Simulation summary

r2SCAN (VASP) gives carbon on a silicon site at a coherent twin boundary (CTB) on (111) in cubic elemental silicon (#227) (in the q = 0 charge state) (remark: not checked against measurements) a ΔE_seg (site adjacent to the fault plane, nearest position, negative = segregation favored) of 0.049 eV, a segregation energy at the lowest-energy site near the fault (negative = bound) of -0.003 eV and a change in fault energy per 1% of sites, estimated for a dilute random solid solution of -1.2 mJ/m². scalar-relativistic Hartree-Fock gives a single gas-phase pair of neutral S and Lu atoms (lowest state found, referenced to the free atoms) (remark: not checked against measurements) an interaction energy at a separation of 0.25 Å of 10553.3 eV, an interaction energy at a separation of 0.3 Å of 6696.2 eV, an interaction energy at a separation of 0.35 Å of 4473.3 eV, an interaction energy at a separation of 0.4 Å of 3103.9 eV, an interaction energy at a separation of 0.45 Å of 2201.9 eV and an interaction energy at a separation of 0.5 Å of 1581.8 eV. HSE06-D3(BJ)//r2SCAN+rVV10 predicts that the reaction C5H13O2Si* + H* → C3H8 + C2H6O2Si* at a full inhibitor layer of trimethoxy(propyl)silane (bound by Si(nPr)(OMe)3 + H* → SiC5H13O2* + CH4O; 2.8 per nm²) on a-SiO2 with a surface OH coverage of 4.1 per nm² (1.45 nm² periodic slab model) (remark: r2SCAN+rVV10 missed its lab check on layers' densities and losses; a higher saddle may lie on the way; one patch of a glass that a learned potential made; the slab has a lower form) has a barrier height of 2.67 eV. HSE06 on r2SCAN+rVV10 geometries gives Pca2₁ HfO2 (biaxial strain -2% in the (111) film plane, domain-wall-free polarization switching through the t-phase) (remark: not checked against measurements) an activation barrier for ferroelectric switching of 55.2 meV per formula unit. CCSD(T)//ωB97X-D3(BJ) predicts that the gas-phase dissociation ScF2 → ScF + F (remark: not checked against measurements) has a bond cleavage energy at 0 K of 6.44 eV. LC-ωPBE-D3(BJ)/SMD//B3LYP-D4 predicts that the aqueous cleavage of the Ga-O bond of [Ga(OH)3-OSi(OH)3]⁻ (a cluster model of a silicate of Ga) by acid hydrolysis with H3O⁺ (with 3 extra water molecules treated explicitly, 1 mol L⁻¹ etchant, via hydrolysis) (remark: this method missed its lab check; the metal has fewer neighbors than in many solids, so may react far more easily than its film; the metal may hold too few waters; ωB97M-V's barriers on metals are below measured ones; forms with a further bridge, which can be much lower, were left out) has a free energy of activation ΔG_act (25 °C, max. rise from reactants or any prior minimum) of 35.7 kJ/mol and a lg(k/s⁻¹) per bond from Eyring theory at 25 °C and c(etchant) = 1 mol/L of 6.5. HSE gives a complex of a vacancy and the H interstitial in cubic diamond (carbon) (lowest-energy configuration for each charge state) a defect relaxation volume in charge state -1 at E_F = E_VBM of 2.1 Å^3, a relaxation volume in charge state -1 with the Fermi level at the conduction band minimum of 1.2 Å^3, a linear strain dependence of the formation energy under in-plane biaxial tension on (001), defect charge -1, Fermi level pinned at the valence band edge of -107 meV/%, a rate of change of the formation energy with uniaxial-stress tensile strain along [110], q = -1, Fermi energy at the valence band edge, lowest value over orientations of -83 meV/% and a max. dE_f/dε over orientations (uniaxial stress ∥ [110], tensile ε > 0, q = -1, E_F = E_VBM) of -23 meV/%. scalar-relativistic PBE0 gives a single gas-phase pair of neutral Li and Xe atoms (lowest state found, referenced to the free atoms) (remark: not checked against measurements) an interaction energy at a separation of 2.4 Å of 0.455 eV, an interaction energy at a separation of 2.6 Å of 0.265 eV, an interaction energy at a separation of 2.8 Å of 0.166 eV, an interaction energy at a separation of 3 Å of 0.110 eV, an interaction energy at a separation of 3.25 Å of 0.066 eV and an interaction energy at a separation of 3.5 Å of 0.039 eV. r2SCAN-D4/SMD//B3LYP-D4 gives the aqueous cleavage of the Sb-O bond of Sb(OH)2-OSb(OH)2 (a cluster model of the native oxide of a III-V compound of Sb) by F⁻ (microsolvated by 3 extra waters, 1 mol/L etchant, associative route) (remark: this method missed its lab check) a Gibbs energy ΔG at 25 °C of the third intermediate (an adduct) referenced to infinitely separated reactants of 45.8 kJ/mol and a relative Gibbs energy of the post-reaction complex (25 °C, separated reactants as zero) of 26.2 kJ/mol. scalar-relativistic MP2 gives a single gas-phase pair of neutral He and Hf atoms (lowest state found, referenced to the free atoms) (remark: not checked against measurements) an interaction energy at a separation of 0.35 Å of 654.6 eV, an interaction energy at a separation of 0.4 Å of 462.3 eV, an interaction energy at a separation of 0.45 Å of 333.1 eV and an interaction energy at a separation of 0.5 Å of 243.9 eV. B3LYP-D4/C-PCM predicts that the first transition state in the aqueous cleavage of the Si-O bond of Si(OSiH3)2(OH)-OSiH3 (a cluster model of SiO2) by acid hydrolysis with H3O⁺ (3 further explicit waters, etchant at 1 mol/L, associative path; at this point: Si-O forms) has a Si(central)–O(leaving) bond length of 1.672 Å, an abs(ν_imag) of 98 cm⁻¹, a forming Si–O bond distance of 2.250 Å and a bond angle between the attacking and departing groups of 178 degrees. TASK gives V_O with NH added, near the amorphous Al2O3/amorphous InGa3Zn2O8 interface (depth in a-Al2O3 = 0.7 Å, relative to interface 1) (remark: one site in one model; shallow levels aren't counted; includes a wider rearrangement of the stack) a lowest-formation-energy charge state with the Fermi level at the valence band edge of amorphous InGa3Zn2O8 of 2 e and a charge state of lowest formation energy at the conduction band minimum of amorphous InGa3Zn2O8 of 0.00 e. transition-state theory on r2SCAN+rVV10 gives the reaction Mo(PhEt)2 → C16H19Mo* + H* (by C-H scission; Mo(PhEt)2 = bis(ethylbenzene)molybdenum) at a full inhibitor layer of ethanol (bound by EtOH → C2H5O* + ½ H2; 5.9 per nm²) on bare Mo(110) slab (supercell area 1.54 nm², p_gas = 10 Pa) (remark: not checked against measurements; an unconfirmed saddle; assumes that the H is carried off; with estimated vibrations) a log₁₀ of the net reaction rate per surface site (s⁻¹) at 150 °C, side reactions ignored of -6.4, a log₁₀ of the net reaction rate per surface site (s⁻¹) at 250 °C, side reactions ignored of -5.6 and a log₁₀ of the net reaction rate per surface site (s⁻¹) at 350 °C, side reactions ignored of -5.0. transition-state theory on ωB97M(2)//PBE0-D3(BJ) predicts that the gas-phase reaction Ge(iPr)Cl3 → GeHCl3 + propene (remark: not checked against measurements) has a log10 of the high-pressure-limit rate constant in s⁻¹ at 200 °C of -27.7, a log10 of the high-pressure-limit rate constant in s⁻¹ at 300 °C of -20.6 and a log10 of the high-pressure-limit rate constant in s⁻¹ at 400 °C of -15.5. RPBE//rev-vdW-DF2 gives hydrogen transfer from adsorbed Ta(NH2)Cl to the N-terminated ε-TaN(10-11) surface to form adsorbed Ta(NH)Cl (remark: this method puts whole depositions too far uphill) a ΔE_rxn (species adsorbed separately) of -0.97 eV. HSE06 on r2SCAN geometries gives a Ga atom (bonded to 4 O; 3.85 Å from the defect) at interstitial H (charge +1; as a hydroxyl; nearest metals Zn at 2.3 Å, Ga at 2.5 Å, Zn at 2.6 Å, Ga at 2.7 Å and Zn at 3.4 Å) in non-crystalline InGaZnO4 (remark: such values missed their lab check; a learned potential made the glass) a ⁷¹Ga quadrupole coupling constant (C_Q) of -29.0 MHz.